Q: What does PBEsol on HSE06+D3(BJ) geometries give for an O dangling bond (backed by one Hf) (charge -1; 1.0 Å into the amorphous HfO2 from the interface; nearest its centre are O at 0.0 Å, Hf at 1.8 Å and O at 3.0 Å) in a stack of amorphous HfO$_2$/monolayer WSe$_2$ stack (remark: atoms' shifts narrowly missed their lab check; one small model of the interface)?
A: The Se 3d ΔBE due to the defect (initial state, single atom, r = 3.2 Å from the defect centre) is -0.15 eV, the defect-induced O 1s BE shift without final-state effects (one atom 3.4 Å from the defect center, lower signed value of the 2 site types there) is -0.32 eV, the initial-state contribution to the defect-induced O 1s binding-energy shift ΔE$_B$ of an individual atom 3.4 Å from the defect center (algebraically higher of 2 distinct shifts at that distance) is -0.21 eV, the Se 3d ΔBE due to the defect (initial state, single atom, r = 3.4 Å from the defect centre) is -0.15 eV, the Hf 4f ΔBE due to the defect (initial state, single atom, r = 3.7 Å from the defect centre) is -0.12 eV and the O 1s ΔBE due to the defect (initial state, single atom, r = 3.8 Å from the defect centre) is -0.15 eV.